DFT results

BEEF-vdW run on orthorhombic TaTiCo₆ in No. 25, ε_biax = +2% in the (001) plane finished: DOS within ~0.2 eV of EF = 1.167 states/eV per atom, spin polarization near the Fermi level = -55.18 %, largest single-site spin moment (m_max) = 0.961 μ_B
mBEEF run on tetragonal TiPt₄Al₃ in No. 123 finished: DOS within ~0.2 eV of EF = 0.442 states/eV per atom
LAK run on AgCu in P4/mmm, +2% uniaxial strain along [100], other dimensions held finished: DOS within ~0.2 eV of EF = 0.272 states/eV per atom
MS2 run on Ir, ε_biax = -1.5% in the (110) plane finished: DOS within ~0.2 eV of EF = 0.845 states/eV per atom, Fermi-surface average of vF = 8.286 10⁵ m/s, E_strain = 17.64 meV/atom, mean in-plane stress σ∥ (positive = tensile) = -13.79 GPa
WC run on tetragonal Pd₆NiBi in No. 123, ε_[001] = +2%, uniaxial finished: DOS within ~0.2 eV of EF = 1.424 states/eV per atom, spin polarization near the Fermi level = -45.87 %, largest single-site spin moment (m_max) = 0.806 μ_B
LDA run on UAgSb2 in P4/nmm finished: DOS within ~0.2 eV of EF = 2.176 states/eV per atom, spin polarization near the Fermi level = 87.39 %, largest single-site spin moment (m_max) = 2.126 μ_B
PBEsol run on L12-ordered CoPt₃ finished: DOS within ~0.2 eV of EF = 1.352 states/eV per atom, Fermi-surface average of vF = 3.366 10⁵ m/s, spin polarization near the Fermi level = -41.21 %, largest single-site spin moment (m_max) = 2.017 μ_B [expt.: ordered moment = 1.64 μB (Cu3Au type, for Co, atomically ordered)]
MS1 run on trigonal MoRuIrO₆ in No. 156 finished: DOS within ~0.2 eV of EF = 0.242 states/eV per atom, spin polarization near the Fermi level = -0.72 %, largest single-site spin moment (m_max) = 1.719 μ_B
PBEsol+SOC run on tetragonal YPt₂Sn₂ in No. 139 finished: DOS within ~0.2 eV of EF = 0.525 states/eV per atom
r²SCAN+SOC run on monoclinic Ca₂Ag₂GaSn₃ in No. 8, at 0.5 GPa finished: DOS within ~0.2 eV of EF = 0.373 states/eV per atom
r2SCAN run on monoclinic IrMn₃Ag₂ in No. 6, ε_biax = -3% in the (001) plane finished: DOS within ~0.2 eV of EF = 0.521 states/eV per atom, spin polarization near the Fermi level = -21.73 %, largest single-site spin moment (m_max) = 4.225 μ_B, E_strain = 9.993 meV/atom, mean in-plane stress σ∥ (positive = tensile) = -2.562 GPa
BEEF-vdW run on Cr2Ru3Sn in P4/mmm, on the lattice of Cr2Ru3Al finished: DOS within ~0.2 eV of EF = 1.169 states/eV per atom, spin polarization near the Fermi level = 51.36 %, largest single-site spin moment (m_max) = 1.364 μ_B, magnetocrystalline anisotropy energy (MAE, easy axis positive) = -0.027 meV/atom, magneto-crystalline anisotropy energy (MAE) per volume (positive values favour an easy axis) = -0.336 MJ/m³, M_orb for the most magnetic atomic species = 0.002 μ_B